First-principles data

CdIn4Se7 in C2/c; r2SCAN; mean distance d$_{avg}$ of the 4 nearest atoms from the In site: 2.604 Å
GaIn3P3As in Pm; PBEsol; mean distance d$_{avg}$ of the 4 nearest atoms from the In site: 2.553 Å